First-principles data

PbCd4S5 in Imm2
functional: r²SCAN
energy of formation: -0.7 eV per atom

Li2HgSnS2Se2 in Fmm2
functional: r²SCAN
energy of formation: -0.8 eV per atom